r²SCAN+rVV10 gives the band of the bend of OH bonded to Si (mixed with the symmetric Si-O stretch of OH bonded to Si; the lower in wavenumber of 2 such; one mode per cell) at the reacting site after the step O-H* + HfCl4 → O-HfCl3* + HCl on α-quartz SiO2(0001) with 9.7 geminal silanols per nm² (A_cell = 1.4 nm²) (remark: the product may have lower forms; less sure, as it couples to atoms that were held) a fraction of the band's vibrational character from the assigned motion of 43 %.